DFT results

With r2SCAN on r2SCAN+rVV10 geometries, we obtain for a surface Hf atom (bonded to 5 F and 2 O, and to Cl of the adsorbate; 1.0 Å below the adsorbate-free surface's top heavy atom) beside intact adsorbed TaCl5 on fluorinated monoclinic HfO2(-111), with 18.3 F per nm² (coverage 0.76 per nm²) (remark: the surface is metastable, as it has a lower form; partly dissociated, with a bond stretched by over 18%; a bond of the surface opens; less sure, as electrons probably drifted into a level that the hole pulls down) a Bader charge on Hf in the core-hole state, including the charge of the hole of 2.88 e.
With r2SCAN on r2SCAN+rVV10 geometries, we obtain for a Hf atom (bonded to 4 Cl, and to 2 Ge of the surface) of intact adsorbed HfCl4 on clean, dimerized Si0.5Ge0.5(100) with p(2x2) dimer buckling (coverage = 0.82/nm2) (remark: one random arrangement of the alloy; less sure, as electrons probably drifted into a level that the hole pulls down) a Bader charge on Hf in the core-hole state, including the charge of the hole of 2.02 e and a core-hole-induced increase in the adsorbate's Bader electron count (overestimates CT) of 0.70.
With r²SCAN, we obtain for F on O's site next to a vacancy of O in HfSiO4 (space group I41/amd) (charge -1, atom: Hf with 6 O at 2.09 to 2.31 Å and 1 F at 2.21 Å, 2.2 Å from the defect) a net Bader charge on Hf in the ground state of 2.58 e and a Hf Bader charge variation ΔQ with respect to the perfect lattice of -0.16 e.
Calculations on substitutional Hf (HfNb) in cubic Nb (space group No. 229) with r²SCAN yield a QTAIM atomic charge q(Hf) of 0.74 e, a Hf magnetic moment of 0 μB, a relaxation volume of 3.7 Å³ and a nearest Hf–Nb separation of 2.92 Å.
Calculations on Hf on W's site in amorphous Ru46W28N26 (mean over sites) with r²SCAN (remark: a learned potential made the glass) yield an electrons lost by Hf according to Bader charge analysis of 1.93 e, a Bader volume of Hf of 11.6 Å³, a μ(Hf) of 0 μB and a dNN of Hf of 2.09 Å.
Calculations on a Hf atom (in C6H18HfN3; bonded to 3 N, and to S of the surface) of the adsorbed product of the step S-H* + Hf(NMe2)4 → S-Hf(NMe2)3* + HNMe2 on Ge(100)-(2×1) with every dimer capped by one SH and one H, the SH groups aligned on one side of the row (coverage = 0.78/nm2) with r2SCAN on r2SCAN+rVV10 geometries (remark: the product may have lower forms) yield a net Bader charge of the hafnium atom in the ground state of 2.24 e, a Bader charge on Hf in the core-hole state, including the charge of the hole of 2.20 e and a core-hole-induced increase in the adsorbate's Bader electron count (overestimates CT) of 0.30.
With r2SCAN on r2SCAN+rVV10 geometries, we obtain for a Hf atom (in C6H17HfN2O; bonded to 2 N and O, and to 2 O of the surface) of the adsorbed product of the step O-Hf(NEtMe)3* + H2O → O-Hf(NEtMe)2(OH)* + HNEtMe (earlier: Hf(NEtMe)4 binds at O-H and loses NEtMe as HNEtMe) on OH-terminated m-ZrO2(-111) (4.5 bridging OH nm⁻²) (coverage = 0.75/nm2) (remark: the product may have lower forms) a net Bader charge of the hafnium atom in the ground state of 2.46 e, a Bader charge on Hf in the core-hole state, including the charge of the hole of 2.53 e and a core-hole-induced increase in the adsorbate's Bader electron count (overestimates CT) of 0.39.
With r²SCAN, we obtain for hafnium interstitial in amorphous TaB2 (relaxed from the largest voids, site-averaged) (remark: a learned potential made the glass) a q_Bader(Hf) at the lowest-barrier saddle point of 1.52 e, a VB(Hf) at the TS of the lowest-Ea hop of 12.8 Å³, a magnetic moment of Hf at the easiest hop's saddle of 0 μB and a distance from Hf to its nearest atom at the easiest hop's saddle of 2.23 Å.
Calculations on Hf diffusion via vacancies in cubic W (space group No. 223) (replacing tungsten, with a tungsten-site vacancy as its partner) with r²SCAN yield a net Bader charge of the Hf atom in the transition state of 1.21 e, a transition-state hafnium magnetic moment of 0 μB, a defect relaxation volume in the saddle-point configuration of -1.6 Å³ and a shortest Hf–W separation in the transition-state geometry of 2.58 Å.